First-principles data

* Rb₂Al₂Sb₂O₇ (P3̄m1, No. 164): r²SCAN nearest neighbours (Al–O) 1.71 Å, nearest neighbours (Sb–O) 1.95 Å, nearest neighbours (Rb–O) 3.04 Å
* orthorhombic PtSi: r²SCAN nearest neighbours (Pt–Si) 2.42 Å
* La₂MgO₄ (I4/mmm, No. 139): r²SCAN nearest neighbours (Mg–O) 1.95 Å, nearest neighbours (La–O) 2.33 Å
* Ba₃GaO₄F (I4/mcm, No. 140): r²SCAN nearest neighbours (Ga–O) 1.87 Å, nearest neighbours (Ba–O) 2.61 Å, nearest neighbours (Ba–F) 2.69 Å
* UO₂Br (Cmcm, No. 63): r²SCAN+rVV10 nearest neighbours (U–O) 2.06 Å, nearest neighbours (U–Br) 2.95 Å
* β-BaCu₂S₂: r²SCAN nearest neighbours (Cu–S) 2.39 Å, nearest neighbours (Ba–S) 3.27 Å
* Ba₃AlHO₄ (Pnma, No. 62): r²SCAN nearest neighbours (Al–O) 1.76 Å, nearest neighbours (Ba–O) 2.63 Å, nearest neighbours (Ba–H) 2.83 Å
* Pb₃SnTe₄ (Pmn2₁, No. 31): r²SCAN+rVV10 nearest neighbours (Sn–Te) 2.96 Å, nearest neighbours (Pb–Te) 3.01 Å
* SnMoO₂ (P2/c, No. 13): r²SCAN+U+rVV10 nearest neighbours (Mo–O) 2.14 Å, nearest neighbours (Sn–O) 2.28 Å
* Sb₃TeS₆ (P2₁/m, No. 11): r²SCAN+rVV10 nearest neighbours (Te–S) 2.42 Å, nearest neighbours (Sb–S) 2.45 Å
* Sr₂Al(CO₃)F₅ (P2₁/c, No. 14): r²SCAN nearest neighbours (C–O) 1.28 Å, nearest neighbours (Al–F) 1.79 Å, nearest neighbours (Sr–F) 2.45 Å
* LiLa2SbO6 (P21/c): r²SCAN nearest neighbours (Sb–O) 1.98 Å, nearest neighbours (Li–O) 2.14 Å, nearest neighbours (La–O) 2.41 Å